Computed values

compound & symmetry & method & highest phonon frequency [cm-1] & highest longitudinal phonon frequency at gamma [cm-1] & mean phonon frequency [cm-1] & Debye temperature of the mean phonon frequency [K] & widest phonon gap [cm-1] & zero point energy [meV/atom] \\
\hline
C$_4$H$_6$Mn$_2$O$_6$ & P2$_1$/c, #14 & r²SCAN+U+rVV10 & 3796 & 3796 & 918 & 1761 & 1378 & 170.8 \\
inverse weberite MnVF$_5$·2H$_2$O & - & r²SCAN+U & 3690 & 3690 & 723 & 1386 & 1892 & 134.4 \\